| Compound | Space group | System | Functional | Surface energy [J/m2] |
|---|---|---|---|---|
| SbN2F5 | Immm | (010) surface, ending in 2 F over N | r²SCAN+rVV10 | 0.1 |
| magnesium pyrovanadate (001) | C2/c, #15 | terminated by Mg over O | DFT-r2SCAN | 0.9 |